We ran r2SCAN+rVV10 on KLiIrBr6 in P-31c and found that its V/N is 30.1 Å³/atom.